compound, case, functional, remark, solute-induced increase in specific grain boundary resistance [fΩ m²], areal resistance [fΩ m²], R̄ [%], ballistic Landauer conductance per unit area [×10¹⁵ S/m²]
B at the symmetric tilt GB in hcp Ru with boundary plane (11-22) and tilt axis [1-100], "interstitial, 1.06 solute atoms/nm²", LAK + Landauer transport, the same calculation in r2SCAN missed its lab check on pure metals' clean boundaries; may not be converged, 0.001, 0.394, 39.9, 1.012
Ag at the Σ7 (321)[-111] symmetric tilt grain boundary in fcc Cu, "substituting for Cu, 1.05 solute atoms per nm²", LAK + Landauer transport, the same calculation in r2SCAN missed its lab check on pure metals' clean boundaries; may not be converged, 0, 0.162, 15.6, 0.9634
Ta-doped Σ5 (001) twist grain boundary of bcc Mo, "occupying Mo lattice sites, 1.01 solutes per nm²", r2SCAN + Landauer transport, this method missed its lab check on pure metals' clean boundaries; may not be converged, 0.010, 1.13, 58.3, 0.5157